When rhombohedral ScTiN$_{2}$ (space group R$\bar{3}$m) is calculated with r2SCAN, from the optical spectrum, the intraband plasma frequency is 5.74 eV.
We ran r2SCAN, from the optical spectrum on hexagonal Li$_{4}$CuZnSi$_{2}$ (space group P$\bar{6}$m2) and found that its intraband plasma frequency is 4.37 eV.
We ran r2SCAN, from the optical spectrum on trigonal Na$_{2}$CrO$_{2}$ (space group P$\bar{3}$m1) (wavelength: 633, thickness: 10) and found that its intraband plasma frequency is 3.47 eV.
When hexagonal PdCuGe (space group P$\bar{6}$2m) is calculated with r2SCAN, from the optical spectrum, the intraband plasma frequency is 5.90 eV.